Task: estimate the r2SCAN meta-GGA result for the (110) surface of Pt3AuZn2 in P4/mmm (8.0 Å film).
Answer: work function 5.04 eV